crystal & space group & theory & result \\
\hline
tetragonal LaCu₃Zn & I4mm & DFT (r2SCAN) & mass per unit volume 7.44 g/cm^3 \\
hexagonal La₂Zn₃Al₆ & P6̄2m & DFT (r2SCAN) & Im ε_inter at ħω = 0.5 eV 21; Im ε_inter at ħω = 0.75 eV 20; Im ε_inter at ħω = 1 eV 20; Im ε_inter at ħω = 1.25 eV 28; Im ε_inter at ħω = 1.5 eV 35; Im ε_inter at ħω = 2 eV 42 \\
orthorhombic CsSbTeO₆ & Imma & DFT (r2SCAN) & n(Te 5s) per atom summed over filled states 0.7; barycentre of the filled part of the Te 5s band referenced to the valence band edge E_v -9.97 eV; n(Te 5p) per atom summed over filled states 1.3; barycentre of the filled part of the Te 5p band referenced to the valence band edge E_v -5.74 eV; n(O 2p) per atom summed over filled states 5.1; barycentre of the filled part of the O 2p band referenced to the valence band edge E_v -2.30 eV \\
hexagonal MgAg₂Ga₆ & P6/mmm & DFT (r2SCAN) & reflectivity for light of wavelength 450 nm 84 %; reflectivity for light of wavelength 550 nm 87 %; reflectivity for light of wavelength 633 nm 89 %; reflectivity for light of wavelength 650 nm 89 % \\